Computed values

1. cubic Au7 Rh1 (space group Fm-3m, cubic), Ga_Au center (next to 12 Au), on 1 of 28 sublattice sites: optB88-vdW (remark: doubtful: it includes the strain energy of another functional's geometry) substitution energy -0.3 eV
2. chalcopyrite CuAlSe2 (space group I-42d), B substituting for Al, 1 in 8: DFT-LDA (remark: doubtful: it includes the strain energy of another functional's geometry) substitution energy 2.2 eV
3. rhombohedral Se8 Ti1 Zr3 (space group R-3m, rhombohedral), In_Zr center, on 1 of 6 sublattice sites: HSE06+D3(BJ) substitution energy 4.1 eV
4. monoclinic As1 Ca1 F1 Mg1 O4 (space group C2/c, monoclinic), Na_Ca center, on 1 of 4 sublattice sites: r²SCAN+rVV10 (remark: doubtful: it includes the strain energy of another functional's geometry) substitution energy 6.0 eV
5. monoclinic C3 N6 Y2 (space group C2/m, monoclinic), Ga_C center (site 1 of 2), on 1 of 9 sublattice sites: SevenNet-l3i5 (machine-learned potential) substitution energy 2.9 eV
6. L12 TiPd3 (space group Pm-3m, cubic), Cd_Pd center, on 1 of 24 sublattice sites: PBEsol+SOC substitution energy 1.6 eV
7. CdSe (space group Fm-3m), Pt substituting for Cd, 1 in 27: PET-OMat-S (machine-learned potential) substitution energy 0.9 eV
8. delafossite ScCuO2 (space group R-3m), La substituting for Sc, 1 in 13: HSE (remark: doubtful: it includes the strain energy of another functional's geometry) substitution energy 1.5 eV
9. tetragonal Ga1 Ge3 Ni4 Sc2 (space group P-4m2, tetragonal), Zn_Ge center (4-fold site), on 1 of 12 sublattice sites: GGA-PBEsol substitution energy 0.7 eV
10. rhombohedral Fe3 Mn1 Si4 (space group R3, rhombohedral), Co_Fe center, on 1 of 12 sublattice sites: HSE (remark: doubtful: it includes the strain energy of another functional's geometry) substitution energy -1.0 eV
11. monoclinic La1 Se2 (space group C2/m, monoclinic), Sb_Se center (next to 4 La and 1 Se), on 1 of 16 sublattice sites: r²SCAN+D3(BJ)-ATM (remark: doubtful: it includes the strain energy of another functional's geometry) substitution energy 2.2 eV
12. L12 TaCo3 (space group Pm-3m, cubic), Si_Co center, on 1 of 24 sublattice sites: GGA-PBEsol substitution energy -1.0 eV
13. CaOF (space group C2/m), P substituting for O, 1 in 8: rMS-RPBEl (remark: doubtful: it includes the strain energy of another functional's geometry) substitution energy 3.1 eV
14. cubic PdSe2, Mn_Pd center, on 1 of 8 sublattice sites: GGA-PBEsol substitution energy -0.4 eV
15. rhombohedral Al2 In3 P1 Sb4 (space group R3m, rhombohedral), Sn_Sb center (site 2 of 4), on 1 of 16 sublattice sites: r²SCAN substitution energy 0.9 eV
16. cinnabar-type HgSe, Bi_Se center, on 1 of 12 sublattice sites: vdW-DF (remark: doubtful: it includes the strain energy of another functional's geometry) substitution energy 1.2 eV